{"formula": "α-cristobalite SiO2(101) with 4.9 single silanols per nm²", "case": "reaction O-Co(iPr-amd)* + H2O + H2O → O-Co(OH)* + HiPr-amd + H2O (co-reactant's ligand exchange; following O-H* + Co(iPr-amd)2 → O-Co(iPr-amd)* + HiPr-amd; the grafted Co is bonded to one O and one OH of the surface; iPr-amd = N,N'-diisopropylacetamidinato), 1.63 nm² cell", "xc": "transition-state theory on r²SCAN+rVV10", "remark": "this method missed its lab check on barriers; the products lie above the transition state; the reference surface isn't in its lowest form; the reference surface relaxed to a lower form", "log10 of the rate coefficient in s⁻¹ for crossing the barrier out of the adsorbed state at 100 °C": 11.0, "log10 of the rate coefficient in s⁻¹ for crossing the barrier out of the adsorbed state at 200 °C": 11.2, "log10 of the rate coefficient in s⁻¹ for crossing the barrier out of the adsorbed state at 300 °C": 11.3, "log10 of the rate coefficient in s⁻¹ for crossing the barrier out of the adsorbed state at 400 °C": 11.4}
{"formula": "clean Si(111)-2×2 with adatoms", "case": "reaction GeH3CH3(g) → GeH2CH3* + H* (dissociative adsorption; GeH2CH3 goes to the Si rest atom and H to the Si adatom) at an adatom and the nearest rest atom (bare Si and bare Si), 1.54 nm² cell", "xc": "transition-state theory on HSE06-D3(BJ)//r²SCAN+rVV10", "remark": "r2SCAN+rVV10 missed its lab check on barriers", "log10 of the rate coefficient in s⁻¹ for crossing the barrier out of the adsorbed state at 800 °C": 8.4, "log10 of the rate coefficient in s⁻¹ for crossing the barrier out of the adsorbed state at 1000 °C": 8.9}
{"formula": "otherwise clean Ge(001)-2×1", "case": "reaction CH3* + H* → CH4(g) (recombinative desorption) at facing atoms of two dimer rows (Ge-CH3 and Ge-H), 2.56 nm² cell", "xc": "transition-state theory on HSE06-D3(BJ)//r²SCAN+rVV10", "remark": "r2SCAN+rVV10 missed its lab check on barriers", "common logarithm of the reaction rate constant over the barrier (s⁻¹) at T = 300 °C": -4.9, "common logarithm of the reaction rate constant over the barrier (s⁻¹) at T = 400 °C": -2.2, "common logarithm of the reaction rate constant over the barrier (s⁻¹) at T = 500 °C": -0.2}